Crystal & Symmetry & Case & Method & Result \\
\hline
monoclinic TaTiC2 & P2/m, No. 10 & - & GGA-PBEsol & cell volume per atom 10.4 Å³ per atom \\
KNa2Cl3 & Immm & +3% uniaxial strain along [100], other dimensions held & GGA-PBEsol & total energy per atom referenced to zero strain 1.641 meV/atom; uniaxial stress (tension positive) 1.101 GPa \\